formula & case & functional & remark & shortest N-Ta bond length between adsorbate and surface [angstrom] \\
\hline
imidazole adsorbed on bare θ-TaN(0001), ending in Ta & coverage 1.12 per nm², intact & rev-vdW-DF2 & the surface is metastable, as it has a lower form & 2.07 \\
NH3 adsorbed on bare Ta(110) & coverage 0.81 per nm², intact & rev-vdW-DF2 & - & 2.31 \\